{"compound": "SbSiTe3", "space_group": "R-3", "method": "HSE06 with spin-orbit coupling where it matters, at 300 K", "valence-band DOS effective mass md* from HSE06 [m_0]": 0.60}
{"compound": "Cu2MgSiS4", "space_group": "Pmn21", "method": "HSE06 with spin-orbit coupling where it matters, at 300 K", "valence-band DOS effective mass md* from HSE06 [m_0]": 1.43}
{"compound": "TlCuHfSe3", "space_group": "Cmcm", "method": "HSE06 with spin-orbit coupling where it matters, at 300 K", "valence-band DOS effective mass md* from HSE06 [m_0]": 1.16}
{"compound": "ordered Cd0.25Zn0.75Se", "space_group": "P-43m", "method": "HSE06 with spin-orbit coupling where it matters, at 300 K", "valence-band DOS effective mass md* from HSE06 [m_0]": 1.10}